- brownmillerite Al₂Ca₂O₅: r2SCAN density 3.50 g/cm³, ΔE vs. competing phases -1 meV per atom, E_coh 6.15 eV/atom; vs observed: density 3.481 g/cm³ (X-ray density)
- CrVO4-type InPO₄: r2SCAN+rVV10 density 4.85 g/cm³, ΔE vs. competing phases -69 meV per atom, E_coh 5.23 eV/atom; vs observed: density 4.9 g/cm³ (orthorhombic, 298 K)
- ZnLiKS₂ (space group #119): r2SCAN+rVV10 density 2.90 g/cm³, ΔE vs. competing phases -33 meV per atom, E_coh 3.39 eV/atom
- V₂ZrO₆ (space group #8): r2SCAN density 4.73 g/cm³, ΔE vs. competing phases 74 meV per atom, E_coh 6.50 eV/atom
- Ni₃As₂ (space group #115): r2SCAN density 7.92 g/cm³, ΔE vs. competing phases 136 meV per atom, E_coh 4.09 eV/atom, N(E_F) 0.77 per eV per atom; vs observed: Ni3As2 (tetragonal): density 7.86 g/cm³ (273 K)
- Ru₂Ge (space group #62): r2SCAN density 11.06 g/cm³, ΔE vs. competing phases 98 meV per atom, E_coh 5.57 eV/atom, N(E_F) 0.79 per eV per atom
- alpha-VSr₂O₄: r2SCAN density 5.27 g/cm³, ΔE vs. competing phases -8 meV per atom, E_coh 5.83 eV/atom, N(E_F) 0.26 per eV per atom
- HgZnSeS (space group R3m): r2SCAN+rVV10 density 6.54 g/cm³, ΔE vs. competing phases 84 meV per atom, E_coh 2.58 eV/atom